First-principles data

## LaAg<sub>3</sub>F<sub>6</sub> [P2<sub>1</sub>/c, #14]
DFT-r2SCAN results
electron mass (at 7° from a): 0.52 m_e
electron mass (along b): 0.68 m_e
electron mass (at 7° from the normal to the ab plane): 0.72 m_e

## C18H18Cu3N18Na2O6 [P-1]
r2SCAN+rVV10 results
formation energy: -0.07 eV per atom

## MoFe<sub>2</sub> [Fd-3m, #227]
DFT-r2SCAN results
states at the Fermi level: 1.00 per eV per atom

## Zr<sub>3</sub>IrPd [Cmcm, #63]
DFT-r2SCAN results
interband ε2 (0.5 eV): 102
interband ε2 (0.75 eV): 69
interband ε2 (1 eV): 48
interband ε2 (1.25 eV): 35
interband ε2 (1.5 eV): 33
interband ε2 (2 eV): 19

## C<sub>4</sub>H<sub>32</sub>Ca<sub>3</sub>O<sub>26</sub>P<sub>2</sub> [P-1, #2]
r2SCAN+rVV10 results
electron density of states mass: 4.0 m_e
effective density of conduction states at 300 K: 2e+20 per cm³
distance to the next conduction band: 0.03 eV
hole mass: 6.8 m_e
hole density of states mass: 6.9 m_e
effective density of valence states at 300 K: 4.5e+20 per cm³

## FeClF [P4<sub>2</sub>/mmc, #131]
r2SCAN+U results
energy above hull: 0.0 meV/atom
density: 3.59 g/cm³

## ordered SrNi<sub>2</sub>Sb<sub>0.5</sub>As<sub>1.5</sub> [P-4m2, #115]
DFT-r2SCAN results
mean Bader charge (Sr): 1.38 e
mean Bader charge (Ni): -0.15 e
mean Bader charge (Sb): -0.07 e
mean Bader charge (As): -0.70 e

## CuPdF<sub>5</sub> [Immm, #71]
r2SCAN shifted to the HSE06 gap results
refractive index at long wavelengths: 3.08
electronic permittivity: 9.46
birefringence at long wavelengths: 2.479
birefringence at 589 nm: 0.999
onset of direct absorption at 1 per μm: 1.75 eV
calculated onset above band gap: 0.34 eV

## Ba<sub>2</sub>UNbO<sub>6</sub> [C2/m, #12]
r2SCAN+U results
electrons per atom (filled shells, Nb 4d): 2.8
band centre from the Fermi level (filled shells, Nb 4d): -5.52 eV
electrons per atom (filled shells, O 2p): 4.9
band centre from the Fermi level (filled shells, O 2p): -5.51 eV

## Mg2Pd5Au [Pbam]
DFT-r2SCAN results
resistivity times mean free path along worst axis: 11.4 ×10⁻¹⁶ Ω m²

## CsBiO<sub>3</sub> [R-3, #148]
DFT-r2SCAN results
energy above hull: 0.0 meV/atom
cohesive energy: 3.54 eV/atom
density: 6.39 g/cm³
formation energy with spin-orbit coupling: -1.151 eV/atom

## La<sub>4</sub>Bi<sub>2</sub>O<sub>9</sub> [P1, #1]
DFT-r2SCAN results
electron density of states mass: 2.3 m_e
effective density of conduction states at 300 K: 9e+19 per cm³
distance to the next conduction band: 0.28 eV
hole mass: 4.0 m_e
hole density of states mass: 5.6 m_e
effective density of valence states at 300 K: 3.4e+20 per cm³